Computed values

* Fe2PCl, Si substituting for P in a sheet, 11.1% Si: DFT-LDA density of states within about 0.4 eV of the Fermi level 0.880 states/eV per atom, spin polarisation near the Fermi level -15.98 %
* ZnCdMg2O4 [P3m1]: GGA-PBEsol mean electron effective mass 0.23 m_e
* TiGeO4 (001) [I4_1/a], 7.7 Å film: LDA+U ionization energy 7.97 eV
* SnZnS3 [R3c], neutral Zn on the Sn site, 30-atom cell: GGA-PBE (remark: doubtful: the moment doesn't fit the electron count, so bands are partly filled on this k-mesh) computed widest gap near the Fermi level 0.258 eV, computed gap between filled and empty levels 0.000 eV
* Ag2CuIn [P3m1], (11-20) surface, 4.5 Å film: GGA-PBEsol mean distance to the nearest neighbour 2.619 Å, distance between the film's outermost nuclei 3.775 Å, shortest distance between two atoms 2.348 Å
* lithium aluminum selenide [I-42d]: GGA-PBEsol density 3.448 g/cm³, mean distance to the nearest neighbour 2.436 Å, lattice constant a 5.880 Å, lattice constant c 10.69 Å, mean distance from Al to its 4 nearest neighbours 2.399 Å
* SnMg2Se3 [Immm], Bi-for-Sn substitution, 1 in 5: SCAN computed widest gap near the Fermi level 0.922 eV, computed gap between filled and empty levels 0.000 eV
* WSiC2 (11-20) [R3m], 4.6 Å film: GGA-PBEsol mean distance to the nearest neighbour 1.870 Å, distance between the film's outermost nuclei 3.270 Å, shortest distance between two atoms 1.805 Å
* orthorhombic perovskite lanthanum scandate (100), 11.5 Å film: MACE-MPA-0 (machine-learned potential) surface energy 1.03 J/m2
* PbSiGe2 [P-4m2]: vdW-DF-cx computed band gap 0.00 eV
* InBAlAs3 (100) [Imm2], 3.8 Å film: DFT-LDA electron affinity 4.11 eV
* TiPt8 [I4/mmm], (001) surface, 3.9 Å film: r²SCAN density of states within about 0.2 eV of the Fermi level 1.142 states/eV per atom